At the r2SCAN level, Li2Ca5B2N6 [P2/m] shows a calculated E_g^dir of 0.71 eV.

At the r2SCAN level, Ni5V2O8F4 [P-1] shows a calculated E_g^dir of 2.34 eV.

At the HSE06 level, Fr2ZrAs2 (francium zirconium arsenide) [Cmc2_1] shows a calculated E_g^dir of 0.58 eV.

According to HSE06, NbReTe [F-43m] has a calculated E_g^dir of 1.38 eV.

At the HSE06 level, Rb2BiTaO6 (rubidium bismuth tantalum oxide) [R-3m] shows a calculated E_g^dir of 0.72 eV.

At the HSE06 level, TaBO4 [I4_1/a] shows a calculated E_g^dir of 4.92 eV.

At the HSE06 level, Hg3CdO4 [C2/m] shows a calculated E_g^dir of 2.43 eV.

As measured, NaBH4 (cubic, Fm-3m) has a density of 1.074 g/cm³ (293 K). According to HSE06, NaBH4 [P4_2/nmc] has a calculated E_g^dir of 7.67 eV and a crystallographic density D_x of 1.14 g/cm³.